Computed values

Task: estimate the PBEsol+D3 result for AlCaSiH (P3m1) (under biaxial strain of -1% in the (0001) plane).
Answer: calculated band gap E_g 0.19 eV

Q: What does PBEsol on HSE06 bands+SOC give for beta-H2CdO2 (under biaxial strain of -0.8% in the (0001) plane)?
A: The electron mobility averaged over all directions at 300 K is 108.0 cm²/(V s), the average electron mobility in the strained plane at 300 K is 120.2 cm²/(V s) and the mobility of electrons along the normal to the strained plane at T = 300 K is 83.67 cm²/(V s).

Task: estimate the PET-OMAD-S (machine-learned potential) result for wurtzite mercury(II) sulfide.
Answer: Debye temperature from elastic constants 151.4 K
Measurements on HgS (phase not stated) find a Debye temperature of 152 K (calorimetric, extrapolated to 0 K).

Task: estimate the GGA-PBEsol result for layered RhLiO2 (-3% equibiaxial strain in (0001), other strain components zero).
Answer: E_strained − E_unstrained 21.34 meV per atom and mean in-plane stress (negative in compression) -12.62 GPa

Q: What does PW91 give for L12 ZrAl3 (Pm-3m) (remark: doubtful)?
A: The mean Fermi speed is 7.010 10⁵ m/s.

Q: What does PET-OMAD-S (machine-learned potential) give for K4HCl3 (Pm-3m)?
A: The formation energy from the elements is -1.53 eV/atom.

Task: estimate the GGA-PBEsol result for α-quartz silicon(IV) oxide (P3_121).
Answer: minimum optical phonon frequency ω_min at the Γ point (imaginary modes negative) 121.5 1/cm, isotropic average of the lattice thermal conductivity tensor at 300 K 5.140 W m⁻¹ K⁻¹, lattice thermal conductivity perpendicular to the c axis at 300 K 4.047 W m⁻¹ K⁻¹, lattice thermal conductivity parallel to c (300 K) 7.326 W m⁻¹ K⁻¹ and mean phonon thermal conductivity κ_ph at 300 K, excluding phonon-isotope scattering 5.151 W m⁻¹ K⁻¹
Experimentally, SiO2 (P3121) has a thermal conductivity of 8.8 W/(m K) (quartz, soil mineral component), a thermal conductivity of 6.69 W/(m K) (α-quartz, single crystal, in the basal plane) and a thermal conductivity of 12 W/(m K) (α-quartz, along c, 273 K).

Q: What does GGA-PBEsol give for B2AsSb (R3m) (at 8 GPa)?
A: The relative volume change is -5.756 %.